Computed values

## non-crystalline Si₃N₄ with 4.3 surface NH₂ and 4.3 surface NH per square nanometer, reaction MoOF4 → MoOF3* + F* at a full inhibitor layer of acetylacetone (enol) (bound by Hacac + NH2* → C5H7O2* + NH3; 3.4 per nm²), less one molecule per cell,, surface cell area 1.16 nm², p = 10 Pa
transition-state theory on HSE06-D3(BJ)//r2SCAN+rVV10 results
remark: not checked against measurements; an unconfirmed saddle; its edge-sharing tetrahedra may be unusually reactive; one patch of a glass that a learned potential made; other bonds change too; the slab has a lower form; with estimated vibrations
log10 of the net rate per site in s⁻¹, ignoring competing reactions (250 °C): -12.1
log10 of the net rate per site in s⁻¹, ignoring competing reactions (400 °C): -9.9
log10 of the net rate per site in s⁻¹, ignoring competing reactions (550 °C): -8.5

## Ta(NMe2)5 adsorbed on α-quartz SiO2(0001) with 9.7 geminal silanols per nm², associative (non-dissociative) adsorption at 0.70 nm⁻²
rev-vdW-DF2//r2SCAN+rVV10 results
remark: the same calculation in r2SCAN+rVV10 missed its lab check
adsorption energy (negative if bound): -0.60 eV

## the aqueous cleavage of the Ge-Sn bond of GeF3-SnH3 (a cluster model of GeSn) by water, 3 further explicit waters, in pure water, associative path
LC-ωPBE-D3(BJ)/SMD//B3LYP-D4 results
remark: this method missed its lab check
Gibbs energy barrier at 25 °C (largest rise from the reactants or any minimum reached first): 181.1 kJ/mol
log10 of the Eyring rate per bond in s⁻¹ (25 °C, in pure water): -18.9

## delta′-NbN, at the r2SCAN equilibrium geometry
LAK + Boltzmann transport with a constant mean free path results
remark: not checked against measurements
transverse orbital magnetoresistance Δρ/ρ (averaged over three axes, with field times mean free path at 100 T nm): 0.34 %
transverse orbital magnetoresistance Δρ/ρ (averaged over three axes, with field times mean free path at 1000 T nm): 23 %
longitudinal orbital magnetoresistance Δρ/ρ (averaged over three axes, with field times mean free path at 100 T nm): 0.014 %
longitudinal orbital magnetoresistance Δρ/ρ (averaged over three axes, with field times mean free path at 1000 T nm): 0.60 %

## a-InGaZnO₄ at a low density of 5.53 g/cm³, Zn atom (bonded to 4 O; 2.56 Å from the defect) at interstitial H (charge +1; as a hydroxyl; nearest metals Ga at 2.3 Å, Zn at 2.6 Å, Zn at 2.7 Å, Ga at 2.9 Å and In at 3.1 Å)
HSE06 on r2SCAN geometries results
remark: such values missed their lab check; a learned potential made the glass
quadrupole coupling C_Q of ⁶⁷Zn: 27.7 MHz

## (2×1) Si(100) with H on every dimer atom, one each, etch step H2O2(g) → H2O (near the surface, with no covalent bond to it) + O (on a further Si and a further Si), with the surface's Si-Si parted (the first reaction of H2O2 near the Si-Ge back bond of (*Ge)2(*GeH)SiH; Ge in place of three of the site's Si neighbours), 1.18 nm^2 surface supercell
transition-state theory on r2SCAN+rVV10 results
remark: this method missed its lab check on barriers; another bond may react more easily
log10 of the rate of crossing the barrier in s⁻¹ (from the gas at 1 Torr, per free site, 25 °C): -5.1
log10 of the rate of crossing the barrier in s⁻¹ (from the gas at 1 Torr, per free site, 250 °C): -1.9
log10 of the rate of crossing the barrier in s⁻¹ (from the gas at 1 Torr, per free site, 600 °C): 0.0
log10 of the rate constant of crossing the barrier in s⁻¹ (from the adsorbed state, 25 °C): 0.6
log10 of the rate constant of crossing the barrier in s⁻¹ (from the adsorbed state, 250 °C): 5.5
log10 of the rate constant of crossing the barrier in s⁻¹ (from the adsorbed state, 600 °C): 8.2

## acac* + CH₃OH* → Hacac* + CH₃O* on Co(0001), Hacac: acetylacetone (enol), acac: acetylacetonate
r2SCAN+rVV10//rev-vdW-DF2 results
remark: not checked against measurements
reaction energy (each species adsorbed separately): -0.07 eV

## phosphosilicate glass (PSG) with P:Si = 1:8 (Si₃₂P₄O₇₄ model), reaction Si-O + HCl → Si-Cl + H-O of one molecule with one Si-O bond, site selected for a low-lying product state, Si–O distance 1.63 Å, first shell of 4 O for the attacked Si and 2 Si for the leaving O, Si–O–Si = 137°
r2SCAN+rVV10 results
remark: the glass is a bond-switching model; rough, as the saddle's unstable mode wasn't resolved
zero-point correction to the transition-state energy (relative to the free gas and the empty glass): 0.09 eV

## gas-phase dissociative electron attachment e⁻ + Ru(CO)(CNMe) → Ru(CO) + CNMe⁻ (as loosely held pieces), CNMe: methyl isocyanide
PBE0-D3(BJ)//ωB97X-D3(BJ) results
remark: not checked against measurements; a ground state's spin is unsure
thermochemical threshold energy at 0 K: 2.16 eV

## reaction Ni(CH2CHCH2)(Cp)* + H* → Ni(CH2CHCH2)* + CpH* on Ni-terminated δ-Ni2Si(100) (axes b < a < c)
harmonic transition-state theory on rev-vdW-DF2 results
remark: this method missed its lab check on barriers
log10 of the forward rate constant in s⁻¹ (200 °C, per site at unit coverages): 6.1
log10 of the forward rate constant in s⁻¹ (300 °C, per site at unit coverages): 7.2
log10 of the forward rate constant in s⁻¹ (400 °C, per site at unit coverages): 8.0
log10 of the backward rate constant in s⁻¹ (300 °C, per site at unit coverages): 4.4

## clean GaN(101̄0) surface, surface Ga atom (bonded to 3 N, and to C of the adsorbate; 0.2 Å above the adsorbate-free surface's top heavy atom) beside reacted InMe3 (split into CH3In (on Ga and N), CH3 (on N) and CH3 (on Ga)), adsorbed at an areal density of 1.01/nm²
r2SCAN ΔSCF on r2SCAN+rVV10 geometries results
remark: its lab check passed, but had no case like this; its calibration, in a metal, may not carry over; other products may be lower
core-level Ga 2p3/2 binding energy (from the vacuum level of the adsorbate-free surface, calibrated to one measured line): 1121.03 eV

## one arsenic atom incorporated on the nickel sublattice of NiSi at 0.5 Å below the Ni/Si-terminated (111) face, axis convention b < a < c, As relaxes away from the substitutional site
RPBE on rescaled rev-vdW-DF2 geometries results
remark: the same calculation in rev-vdW-DF2 missed its lab check on pure metals; reference state: metastable, as a structure with a displaced host atom lies over 1 eV lower
segregation energy (from the like site 4.0 Å deep, negative if this site is favored): -2.50 eV

## TiRhSi (Pnma, no. 62), relaxed using the r2SCAN functional, b the shortest axis and c the longest
HSE06 + Boltzmann transport with a constant mean free path results
remark: the same calculation in r2SCAN missed its lab check; a component's sign depends on the scattering that is assumed
ordinary weak-field Hall coefficient at 295 K (negative if electron-like) (field along a): -1.41 ×10⁻¹⁰ m³/C
ordinary weak-field Hall coefficient at 295 K (negative if electron-like) (field along b): 2.35 ×10⁻¹⁰ m³/C
ordinary weak-field Hall coefficient at 295 K (negative if electron-like) (field along c): 0.646 ×10⁻¹⁰ m³/C
ordinary weak-field Hall coefficient at 295 K (negative if electron-like) (averaged over directions): 0.531 ×10⁻¹⁰ m³/C

## 3C-SiC (F4̄3m, no. 216), Au dopant on a C site (AuC), charge state +3
HSE results
remark: from a small supercell, whose images affect the defect strongly
distance from Au to Si (the 4 nearest Si): 2.30 Å
stretching force constant between Au and Si (the 4 nearest Si): 11.7 eV/Å²

## amorphous indium gallium zinc oxide with an atomic ratio of In:Ga:Zn = 4:2:3, Ga atom (bonded to 4 O; 3.01 Å from the defect) at interstitial H (charge +1; as a hydroxyl; nearest metals Zn at 2.3 Å, Zn at 2.4 Å, Zn at 2.4 Å, In at 2.5 Å and Ga at 3.0 Å)
r²SCAN results
remark: not checked against measurements; a learned potential made the glass; without the cell's charged background, about 0.2 eV higher per unit of positive charge; with the core hole its sign may differ
initial-state Ga 1s binding-energy shift (relative to its element's mean in the defect-free film): 0.36 eV
initial-state Ga 1s binding-energy shift (relative to the same atom without the defect): 0.10 eV

## Ca₃Pd₂ (R3̄, no. 148), at the r2SCAN equilibrium geometry
r2SCAN + Boltzmann transport with a constant mean free path results
remark: this method missed its lab check; the bands' parts of the mean Hall coefficient nearly cancel, so unequal scattering could change even its sign
apparent carrier density from the size of the mean Hall coefficient at 295 K: 15.6 ×10²² cm⁻³
Hall mobility at 295 K per nm of mean free path: 0.128 cm²/(V s)